HSE06 gives the Mg-Mg pair (MgB–MgB) in BN (F-43m) (charge -1, spin 1/2, about C2v symmetry, nucleus: B with 4 N at 1.53 to 1.58 Å, 4.05 Å from the atom with the most spin, mean of 2 alike) (remark: in a test radical the isotropic part was over 25% off the all-electron value) a ¹¹B isotropic HFCC of -2.19 MHz and an axial part b of the boron-11 hyperfine tensor (where A∥ = a + 2b) of 1.02 MHz.